Computed values

PET-OMAD-S+D3(BJ) (machine-learned potential) gives hexagonal H<sub>2</sub>CdO<sub>2</sub> (biaxially strained by -2.4% in the (0001) plane) a frequency of the lowest Γ-point optical mode (negative values denote imaginary frequencies) of 250.9 1/cm.
DFT-r2SCAN predicts that cubic perovskite BaSnO<sub>3</sub> (remark: doubtful) has a hole eff. mass (directional harmonic avg.) of 1.034 m_e.
optB88-vdW gives Heusler TiCo<sub>2</sub>Mn an elastic stiffness constant C<sub>12</sub> of 137.5 GPa, an elastic stiffness constant C<sub>44</sub> of 96.93 GPa, a largest atomic spin magnetic moment of 3.154 μ_B, a Hill-averaged Poisson ratio of 0.310, a longitudinal acoustic velocity (polycrystalline average) of 6.047 km s⁻¹ and an aggregate shear-wave velocity V<sub>S</sub> of 3.175 km s⁻¹.
PET-MAD-S 1.6 (machine-learned potential) gives YCd2Ge2 (P-3m1) (remark: without LO-TO splitting) a highest optical phonon frequency at Γ of 188 1/cm.
PBE0@PBE predicts that a freestanding sheet of InTe (biaxial strain ε<sub>∥</sub> = +1%) has a conduction band minimum below the vacuum level of 3.68 eV.
DFT-PBEsol predicts that 15R-ZnS (+6.75% shear, axes [11-20] and [1-100]) has an average distance from each atom to its closest neighbor of 2.310 Å, a shortest Zn–neighbor distance in the first coordination shell of 2.310 Å and a longest center-to-vertex distance in the Zn coordination polyhedron of 2.336 Å.
GLLB-SC gives GeBi<sub>2</sub>Sb<sub>2</sub>Te<sub>7</sub> (No. 164) a conduction-band effective mass of 0.13 m_e.
DFT-PBEsol predicts that TiSe<sub>2</sub> (No. 137) has an E<sub>form</sub> of -0.79 eV atom⁻¹.